r2SCAN meta-GGA predicts that Rb₂UBr₆ (Fm-3m, No. 225) (+4.5% biaxial strain parallel to (001), zero out-of-plane strain) has a net magnetization of 0.22 μ_B/atom.